At the DFT-r2SCAN level, vacancy-mediated migration of Ca in Ti$_{2}$AlN [P6$_{3}$/mmc] (replacing aluminum, with an aluminum-site vacancy as its partner) (remark: this method missed its lab check) shows an activation energy of diffusion at a fixed vacancy concentration of 0.54 eV.